DFT results

MS1 run on CaAsP₂ (No. 2) finished: formation energy from the elements = -0.65 eV atom⁻¹